{"formula": "4H-SiC", "case": "N_C–As_Si, 4H polytype, charge 0, Cs symmetry, atom: the defect's N, with 3 Si as neighbours", "xc": "HSE06 at r2SCAN's lattice", "highest local vibrational mode (LVM) frequency with only this atom allowed to move [cm-1]": 802}